Simulation summary

At the r²SCAN+rVV10 level, the perovskite polymorph of SrTiO3 ((110) film at -1% biaxial strain, space group Imm2, pseudocubic axes a ≤ b) (remark: not checked against measurements; functionals disagree on whether it's polar; omits the quantum motion that keeps real SrTiO3 non-polar) shows a mean polar displacement Δ_Ti along a of 0.018 Å, a mean polar off-centring of titanium along the b axis of 0.018 Å and an average Ti polar off-centering along c of 0.000 Å. According to r²SCAN, an O atom (bonded to 2 In and 1 Ga; to 2 In, 1 Ga and 1 Zn without the defect; 3.10 Å from the defect) at an O vacancy holding two H (charge +2; as one H on metal and a hydroxyl; the missing O was bonded to 1 In and 3 Zn; nearest metals Zn at 2.0 Å, Zn at 2.0 Å, In at 2.1 Å, Zn at 2.4 Å and Zn at 3.6 Å) in amorphous indium gallium zinc oxide with an atomic ratio of In:Ga:Zn = 1:1:2 (remark: not checked against measurements; a learned potential made the glass; without the cell's charged background, about 0.2 eV higher per unit of positive charge; with the core hole its sign may differ) has an O 1s BE shift (initial state only) vs. mean O BE of the defect-free film of -0.33 eV and an initial-state contribution to the O 1s binding energy shift, referenced to the same atom with no defect present of -0.04 eV.